First-principles data

r²SCAN run on Mg2Nb3W5 in P4/nmm finished: ΔH_f = 0.0 eV atom⁻¹
r2SCAN+rVV10 run on orthorhombic BrMnN in Pmmn, No. 59 (remark: the magnetic order is undecided) finished: magnetic moment = 1.0 μB per atom
PBEsol+DMFT at 600 K with a fixed double counting, paramagnetic run on K3Sr5Nb4V4O24 in C2, double counting: fixed, bands: pbesol, kelvin: 600 finished: DMFT spectral gap in the paramagnetic state = 0.0 eV, mass enhancement m*/m from DFT+DMFT = 3.60, γ_DMFT per f.u. = 195.4 mJ/(mol K²), max. long-lived local moment m_z (DMFT, PM phase) = 1.10 μB, largest equal-time local moment ⟨m_z²⟩^(1/2) from dynamical mean-field theory (DMFT) = 1.74 μB
r²SCAN run on orthorhombic C4Cr8GaLiMg2 in Ama2, No. 40 finished: bulk modulus B_0 = 107 GPa
r2SCAN+rVV10 run on InAlSnO5 in Pbam finished: ΔH_f = -2.2 eV atom⁻¹
r²SCAN run on tetragonal Fe2Mn in I4/mmm, No. 139 finished: maximum local magnetic moment = 3.25 μB, magnetization = 0.00 T, abs(P(E_F)) = 0.00 %, energy of the lowest non-ferromagnetic order relative to the ferromagnetic state = -31 meV per magnetic atom
r2SCAN+rVV10 run on tetragonal AuInMgS2 in P4/nmm, No. 129 finished: mass density = 6.93 g/cm3, decomposition energy (negative if stable) = 147 meV atom⁻¹, atomisation energy per atom = 3.72 eV atom⁻¹, DOS at E_F = 0.26 per eV per atom
r²SCAN run on rhombohedral O3SiZn in R-3, No. 148 finished: bulk modulus B_0 = 35 GPa [measured: O3SiZn (ilmenite): bulk modulus 216 GPa (K' assumed 4, static compression XRD)]
r2SCAN+rVV10 run on tetragonal Ga4GeSb2Se in I-42m, No. 121 finished: magnetic moment = 0.0 μB per atom
r²SCAN run on orthorhombic Au2O5Pt in Pmma, No. 51 finished: mass density = 9.59 g/cm3, atomisation energy per atom = 3.58 eV atom⁻¹, DOS at E_F = 0.194 per eV per atom
r2SCAN+rVV10 run on Ag4NiTe4 in P-1 finished: ΔH_f = -0.1 eV atom⁻¹
PBEsol+DMFT at 600 K with a fixed double counting, paramagnetic run on FeCo2Pd2Pt in Amm2 finished: DMFT spectral gap in the paramagnetic state = 0.0 eV, largest equal-time local moment ⟨m_z²⟩^(1/2) from dynamical mean-field theory (DMFT) = 2.97 μB, max. long-lived local moment m_z (DMFT, PM phase) = 2.81 μB
r²SCAN run on tetragonal CoIrMn4 in P4/mmm, No. 123 finished: cell volume per atom = 13 A^3/atom
r²SCAN run on monoclinic O2Ti in P2_1/c, No. 14 finished: mass density = 4.30 g/cm3, decomposition energy (negative if stable) = 13 meV atom⁻¹, atomisation energy per atom = 6.77 eV atom⁻¹ [measured: O2Ti (phase not stated): density 4 g/cm³; O2Ti (rutile, P42/mnm): cohesive energy 6.6 eV per atom]
r²SCAN run on orthorhombic Au4Cu2La in Pnma, No. 62 finished: ΔH_f = -0.5 eV atom⁻¹
r2SCAN+U run on monoclinic LaO6Ti3 in P2_1/m, No. 11 finished: ΔH_f = -3.3 eV atom⁻¹
PBEsol+DMFT at 600 K with a fixed double counting, paramagnetic run on tetragonal Nb2O3V in P4/mmm, No. 123, double counting: fixed, bands: pbesol, kelvin: 600 finished: DMFT spectral gap in the paramagnetic state = 0.0 eV, mass enhancement m*/m from DFT+DMFT = 3.20, γ_DMFT per f.u. = 34.1 mJ/(mol K²), max. long-lived local moment m_z (DMFT, PM phase) = 1.44 μB, largest equal-time local moment ⟨m_z²⟩^(1/2) from dynamical mean-field theory (DMFT) = 2.09 μB
r2SCAN+U run on MnFe2O4 in P4122 finished: ΔH_f = -1.8 eV atom⁻¹ [measured: MnFe2O4 (cubic, Fd-3m): formation enthalpy -1228.8 kJ/mol (298 K)]
r²SCAN run on orthorhombic Ba3NiTe4 in Cmcm, No. 63 (remark: the magnetic order is undecided) finished: maximum local magnetic moment = 0.35 μB, magnetization = 0.00 T, abs(P(E_F)) = 0.00 %, energy of the lowest non-ferromagnetic order relative to the ferromagnetic state = -1 meV per magnetic atom
r2SCAN+rVV10 run on monoclinic S2Sb in C2/m, No. 12, no spin finished: mass density = 4.00 g/cm3, atomisation energy per atom = 3.14 eV atom⁻¹
r2SCAN+rVV10 run on orthorhombic Bi2IrO5 in Immm, No. 71 finished: ΔH_f = -1.2 eV atom⁻¹
r²SCAN run on VCoB8 in P21212 finished: cell volume per atom = 7 A^3/atom
r²SCAN run on CaTmMn2C2 in P-4m2 finished: spin polarisation of the current along its most favourable direction = 54 %, max. AM spin splitting = 1.87 eV, average altermagnetic (AM) splitting of opposite-spin bands = 0.654 eV, altermagnetic (AM) stabilisation energy ΔE = min(E_non-AM) − min(E_AM) = 79.2 meV per magnetic atom
r²SCAN run on monoclinic FeGa2Mn2Rh4Zr in C2/m, No. 12 finished: G = 53 GPa, Young's modulus of elasticity = 144 GPa
r²SCAN run on monoclinic N4TbTiV in P2_1/c, No. 14 (remark: 4f levels left out) finished: calculated direct gap E_g^dir = 1.96 eV
r²SCAN run on cubic As4Mn4Ni3 in P-43m, No. 215 finished: G = 48 GPa, Young's modulus of elasticity = 125 GPa
PBEsol with the coupling to phonons run on cubic Nb3Pd in Pm-3n, No. 223 finished: electronic specific heat coefficient γ = 30.89 mJ/(mol K²)
r²SCAN run on orthorhombic B2BeO4 in Pna2_1, No. 33 finished: G = 162 GPa, Young's modulus of elasticity = 385 GPa
r²SCAN run on triclinic Ge2NbO6 in P-1, No. 2 finished: calculated direct gap E_g^dir = 1.02 eV
r2SCAN+D4 run on rhombohedral Bi2Se3 finished: magnetic moment = 0.0 μB per atom
r²SCAN run on Heusler AlMnPd2 finished: G = 40 GPa, Young's modulus of elasticity = 109 GPa
r²SCAN run on triclinic K2Nb3O11Ru in P1, No. 1 finished: magnetic moment = 0.0 μB per atom